Calculated properties

PET-MAD-S 1.6+D3(BJ) (machine-learned potential) predicts that hafnium pentatelluride [Cmcm, orthorhombic] (-4.5% uniaxial strain along [100], other dimensions held) has an energy relative to the unstrained structure of 15.42 meV/atom and a uniaxial stress (tension positive) of -3.487 GPa.
DFT-r2SCAN predicts that KNbO3 [Amm2] (+4.5% shear strain between [001] and [100]) has an energy relative to the unstrained structure of 6.955 meV/atom and a shearing stress of 3.929 GPa.
DFT-r2SCAN gives La3Ni2Sn7 [Cmmm] (-0.8% uniaxial strain along [010]) (remark: doubtful) an energy relative to the unstrained structure of 0.635 meV/atom.
PET-OMat-S+D3(BJ) (machine-learned potential) gives Sc2CI2 [P-3m1, trigonal] (-1.5% biaxial strain in the (0001) plane, other dimensions held) an energy relative to the unstrained structure of 5.976 meV/atom and an average of the two in-plane principal stresses (tension taken as positive) of -2.924 GPa.
MACE-MPA-0 (machine-learned potential) predicts that ScAl4N5 [Immm, orthorhombic] (-2.4% biaxial strain in the (001) plane) has an energy relative to the unstrained structure of 17.55 meV/atom and an average of the two in-plane principal stresses (tension taken as positive) of -13.37 GPa.
DFT-PBEsol predicts that Ca3SiO [Imma] (+0.5% uniaxial strain along [010]) has an energy relative to the unstrained structure of 0.147 meV/atom and a uniaxial stress (tension positive) of 0.576 GPa.
DFT-PBEsol gives wurtzite zinc polonide (+3% biaxial strain in the (0001) plane) an energy relative to the unstrained structure of 13.83 meV/atom and an average of the two in-plane principal stresses (tension taken as positive) of 2.286 GPa.
PET-OMat-S (machine-learned potential) gives monoclinic barium bismuthate [C2/m, monoclinic] (+3% uniaxial strain along [001], other dimensions held) an energy relative to the unstrained structure of 8.736 meV/atom and a uniaxial stress (tension positive) of 5.340 GPa.
PET-OMAD-S (machine-learned potential) predicts that La4PtSe3 [Cmmm, orthorhombic] (-1% uniaxial strain along [010]) has an energy relative to the unstrained structure of 0.739 meV/atom and a uniaxial stress (tension positive) of -0.838 GPa.
DFT-r2SCAN gives WTeO6 [P6/mmm, hexagonal] (-1.2% biaxial strain in the (11-20) plane) an energy relative to the unstrained structure of 6.854 meV/atom and an average of the two in-plane principal stresses (tension taken as positive) of -6.167 GPa.
DFT-PBEsol gives Ge6SnSi3C6 [Pm, monoclinic] (+1% biaxial strain in the (001) plane) an energy relative to the unstrained structure of 2.950 meV/atom and an average of the two in-plane principal stresses (tension taken as positive) of 3.407 GPa.
PET-OMat-S (machine-learned potential) predicts that Sr3SnTe4 [Pmm2] (+2% uniaxial strain along [001]) has an energy relative to the unstrained structure of 1.664 meV/atom and a uniaxial stress (tension positive) of 0.733 GPa.